Computed values

[rev-vdW-DF2] SnBiSe3 [R-3]: volume = 30.2 Å³ per atom